aluminum nitride, Ga_Al-N_i associate, charge state -3, C1 symmetry, close to Cs; r2SCAN meta-GGA; bond length N-Al (the shortest at the defect): 1.786 Å; net spin moment: 0 μB
A-lanthana, Al_La-Ge_La associate, charge 0, spin 1/2, about C1 symmetry, nucleus: Al with 4 O at 1.77 to 1.86 Å, part of the defect, 3.21 Å from the atom with the most spin; DD-PBE0 on HSE06 geometries (remark: this charge is never the stable one; the isotropic part lacks core polarization); isotropic ²⁷Al hyperfine coupling a: 8.13 MHz; axial ²⁷Al hyperfine coupling b (A∥ = a + 2b): 1.52 MHz
alpha-quartz silica (P3_221), Ge_Si-H_i associate, total magnetic moment 1 μB for q = 0 and 0 μB for q = -1; HSE06 hybrid DFT (remark: it has rearranged away from the named sites; one charge is never the lowest (negative U); such energies were too low in their lab check); vertical emission energy if radiative (electron capture at charge 0): 1.45 eV; vertical photoionization energy (electron release from charge -1): 4.88 eV; vertical emission energy if radiative (hole capture at charge -1): 2.95 eV; vertical photoionization energy (hole release from charge 0): 6.38 eV
α-aluminum oxide, point defect Ta_i, charge +1, spin 1, about S6 symmetry, nucleus: O with 4 Al at 1.87 to 2.23 Å and 1 Ta at 2.15 Å, 2.15 Å from the atom with the most spin, mean of 6 alike; HSE06 hybrid DFT; isotropic ¹⁷O hyperfine coupling a: 1.00 MHz; axial ¹⁷O hyperfine coupling b (A∥ = a + 2b): 2.50 MHz; quadrupole coupling eQVzz/h of ¹⁷O: -1.44 MHz; field-gradient asymmetry η: 0.22; net spin on the atom (in its Voronoi cell): 0.083 electrons; net p spin on the atom (in its PAW sphere): 0.021 electrons